Calculated properties

crystal & symmetry & system & method & ionisation energy [eV] \\
\hline
K$_{2}$MgMnF$_{6}$ & C2/m & (1 1 0) surface plane, slab thickness = 12.4 Å & r²SCAN & 4.0 \\